Ir2Co8Fe [C2/m]
functional: r2SCAN with spin–orbit coupling
orbital moment μ_L of Fe with magnetisation parallel to [101]: 0.054 μ_B
orbital moment μ_L of Ir with magnetisation parallel to [101]: 0.090 μ_B
iron orbital moment m_orb for the [−0.08 0 1] spin direction: 0.058 μ_B
iridium orbital moment m_orb for the [−0.08 0 1] spin direction: 0.112 μ_B

UCu2Ba2Se5 [C2/m]
functional: r2SCAN+rVV10 and PBEsol+U
ν of the strongest IR band: 135 cm-1
integrated molar absorption coefficient of the strongest IR band: 441 km/mol
sum of infrared (IR) band intensities: 1590 km/mol
highest polar LO phonon frequency: 223 cm-1

NiCuSe2 [P-1]
functional: r²SCAN
second-order elastic constant C25: -3.3 GPa
second-order elastic constant C36: -3.2 GPa

Cu3SbSe4 [P-43m]
functional: r²SCAN
position of the lowest plasmon resonance: 16.54 eV

CaSrBa2Se4 [P2/m]
functional: r2SCAN+rVV10 and r2SCAN
polaron-renormalised hole mass: 1.1 m_e

tetragonal Fe2B [I4/mcm]
functional: r²SCAN
smallest eigenvalue of the unscreened plasma frequency tensor: 4.36 eV
position of the lowest plasmon resonance: 23.42 eV
energy width ΔE of the hyperbolic window: 0.00 eV

InZn2Rh4Fe [P4/mmm]
functional: r2SCAN with spin–orbit coupling
Fe orbital moment for magnetization along the c axis: 0.062 μ_B
Rh orbital moment for magnetization along the c axis: 0.016 μ_B
orbital contribution to the Fe magnetic moment with spins oriented along the a axis: 0.055 μ_B
orbital contribution to the Rh magnetic moment with spins oriented along the a axis: 0.019 μ_B

MnAs3 [Pnma]
functional: r²SCAN
Weiss temperature: 343 K

NiCs2F6 [Fm-3m], mobile holes (h⁺)
functional: HSE06 with spin–orbit coupling
remark: The holes are so heavy that they may hop rather than move in bands, which the calculation assumes
peak τ-scaled power factor σS²/τ at 300 K: 11 ×10¹⁰ W/(m K² s)
peak τ-scaled power factor σS²/τ at 600 K: 13 ×10¹⁰ W/(m K² s)
peak τ-scaled power factor σS²/τ at 900 K: 12 ×10¹⁰ W/(m K² s)

Zr2Fe3Ga [P63/mmc]
functional: r2SCAN with spin–orbit coupling
Zr orbital moment for magnetization along the c axis: -0.019 μ_B
Fe orbital moment for magnetization along the c axis: 0.051 μ_B
orbital contribution to the Fe magnetic moment with spins oriented along the a axis: 0.046 μ_B

Nb6Mo5Pt [Immm]
functional: r²SCAN
electric field gradient (EFG) V_zz at platinum nuclei: 4.65 ×10²¹ V/m²
Pt-site field-gradient asymmetry parameter: 0.21

Y2C electride [R-3m]
functional: rev-vdW-DF2
magnetic moment: 0.11 Bohr magnetons per atom